1. N–Rb pair (neutral atoms, isolated), sign convention: + for a positive Rb end, state: lowest found: scalar-relativistic r2SCAN electric dipole moment μ(r = 0.45 Å) 0.08 D, electric dipole moment μ(r = 0.5 Å) -1.14 D, electric dipole moment μ(r = 0.6 Å) -1.50 D, electric dipole moment μ(r = 0.7 Å) -1.04 D, electric dipole moment μ(r = 0.8 Å) -0.19 D, electric dipole moment μ(r = 0.9 Å) 0.84 D